Q: What does r2SCAN meta-GGA give for interstitial O in amorphous InGaZnO4 (at a site where it rests at charge 0 as a peroxide ion, with O bonded to Zn at 1.95 Å, Zn at 2.06 Å, and O bonded to Ga at 1.90 Å, In at 2.32 Å) (remark: a learned potential made the glass; not checked against measurements, and a related check on crystals missed; the RPA puts such levels lower in energy; one site in one model)?
A: The transition level below conduction band (0/-2) is 0.62 eV.